First-principles data

rev-vdW-DF2 run on dissociation of adsorbed H2O into adsorbed OH and H on CO-precovered Rh(111) (9.9 CO per nm²), 1.01 nm² of surface per periodic cell (remark: this method missed its lab check on clean surfaces' barriers) finished: E_TS − E_IS, with the adsorbed reactant as initial state = 1.49 eV, activation energy of the reverse reaction from the separately adsorbed products = 0.70 eV, E_TS relative to the gas-phase reactant = 0.71 eV, change in apparent activation energy relative to the clean surface, both measured from the gas phase = 0.30 eV
harmonic transition-state theory on r²SCAN+rVV10//rev-vdW-DF2 run on elementary step CH3NC(CH3)NCH2O* + * → CH3NC(CH3)NCHO* + H* on Cu(111) (remark: the same calculation in rev-vdW-DF2 missed its lab check on barriers) finished: log₁₀ of the forward rate constant k_f (s⁻¹) at 200 °C = 5.2, log₁₀ of the forward rate constant k_f (s⁻¹) at 300 °C = 6.6, log₁₀ of the forward rate constant k_f (s⁻¹) at 400 °C = 7.6, log10 of the reverse reaction rate per site in s⁻¹ at unit coverages and 300 °C = 2.3
HSE06-D3(BJ)//r²SCAN+rVV10 with a ωB97M-V cluster correction run on Cl-terminated Si(001)-2×1 (except at the reaction site), reaction CH3* + H* → CH4(g) (recombinative desorption) at the two atoms of one dimer (Si-CH3 and Ge-H), calculated in a cell of 2.36 square nanometers (remark: r2SCAN+rVV10 missed its lab check on barriers; a higher saddle may lie on the way; other bonds change too; the surface rearranged as it relaxed) finished: reaction barrier = 2.70 eV, reverse activation barrier E_a,r with respect to the adsorbed products = 1.18 eV
PBE0-D3(BJ)//ωB97X-D3(BJ) run on F atom loss from gaseous BF2I to form BFI (remark: not checked against measurements) finished: 0 K bond dissociation energy = 6.92 eV
r²SCAN+rVV10 run on (111) surface of iridium with 25% of its fcc hollows occupied by oxygen in a 2×2 superstructure, surface Ir atom (bonded to 9 Ir, and to N of the adsorbate; 1.0 Å below the adsorbate-free surface's top heavy atom; one of 2 alike) beside intact adsorbed Hf(NMe2)4, coverage = 0.98/nm2 finished: smallest bonded Ir–Ir distance = 2.68 Å, d_max(Ir–Ir) = 2.85 Å, substrate–adsorbate bond distance d(Ir–N) = 2.18 Å
HSE06-D3(BJ)//r²SCAN+rVV10 run on Si(001)-(2×1):H surface, apart from the reacting sites, reaction Si2H6(g) → SiH3* + SiH3* (dissociative adsorption; SiH3 goes to the Si atom and SiH3 to the Sn atom) at the two atoms of one dimer (bare Si and bare Sn), cell cross-section 2.36 nm² parallel to the surface (remark: not checked against measurements) finished: E_ads before reaction (negative = bound) = -0.69 eV, reaction energy at the most stable site found, from separated reactants to product = -2.33 eV
r²SCAN with a full core hole run on amorphous indium gallium oxide with an atomic In:Ga ratio of 1:1, O atom (neighbours Ga at 1.82 Å (which has 4 O), Ga at 1.90 Å (4 O), In at 2.25 Å (5 O), In at 2.56 Å (7 O); 2.57 Å from the defect) at an O vacancy (charge +2; the missing O was bonded to 2 In and 1 Ga; nearest metals Ga at 2.5 Å, In at 2.5 Å, In at 2.6 Å, Ga at 2.7 Å and In at 3.4 Å), broadened by 1 eV, energy scale aligned to the experimental peak of ZnO (remark: such values missed their lab check; a learned potential made the glass) finished: O K-edge absorption onset at a cross section of 0.25 Mb = 532.43 eV, absorption-weighted mean photon energy ⟨E⟩ at the O K edge from 528 to 548 eV = 538.51 eV, 1st peak energy in O K-XANES (of 4 peaks) = 534.1 eV, O K-edge XAS peak position (peak 2 of 4) = 537.0 eV, O K-edge XANES peak position (peak 3 of 4) = 541.2 eV, photon energy of the 4th of 4 absorption maxima at the oxygen K edge = 544.6 eV
rev-vdW-DF2//r²SCAN+rVV10 run on HfCl4 adsorbed on the hydroxylated monoclinic ZrO2 (-111) surface (4.5 bridging OH/nm²), not dissociated, surface concentration 0.75E14 cm-2 (remark: not checked against measurements; a bond of the surface opens) finished: adsorption energy E_ads (negative = exothermic) = -2.94 eV
ωB97M-V//r²SCAN+rVV10 run on SiMe3Cl adsorbed on amorphous Si3N4 with 4.3 NH2 and 4.3 NH per nm², coverage 0.86 per nm², intact (remark: not checked against measurements; one small patch, and a learned potential made the glass; the surface is metastable, as it has a lower form) finished: adsorption energy E_ads (negative = exothermic) = -0.59 eV
ωB97M-V//ωB97X-D3(BJ) run on the gas-phase dissociation CoMe(CO)3⁻ → Co(CO)3⁻ + CH3 (remark: not checked against measurements; far from the other functionals; the double hybrid and the other functionals disagree) finished: 0 K dissociation energy = 1.80 eV
r²SCAN+rVV10//rev-vdW-DF2 run on SiCl2CH3 on the Ru/Si-terminated CsCl-type RuSi(110) surface (remark: the same calculation in rev-vdW-DF2 missed its lab check) finished: ΔE_form (ref. CH4(g), SiH4(g), HCl(g), H2(g)) = -3.05 eV
r²SCAN run on alpha-quartz silicon dioxide (P3221, no. 154), Ge-on-Si substitution complexed with a Mg-on-Si substitution, in the q = -2 charge state (remark: such values missed their lab check) finished: initial-state O 1s core-level shift (CLS, binding-energy scale) from pristine bulk for one atom in the shell 3.1 Å from the defect center, higher in value of the shell's 2 site classes = -1.64 eV, initial-state ΔE_B(Si 2p), defective minus perfect crystal, for a single atom 3.5 Å from the defect centre (lower signed value of 2 site types there) = -2.50 eV, initial-state Si 2p core-level shift (CLS, binding-energy scale) from pristine bulk for one atom in the shell 3.5 Å from the defect center, higher in value of the shell's 2 site classes = -1.45 eV, O 1s XPS binding energy shift from the pristine host (initial-state approximation, one atom 3.7 Å away from the defect center) = -1.75 eV, Si 2p XPS binding energy shift from the pristine host (initial-state approximation, one atom 3.8 Å away from the defect center) = -2.49 eV, Si 2p XPS binding energy shift from the pristine host (initial-state approximation, one atom 3.9 Å away from the defect center) = -1.36 eV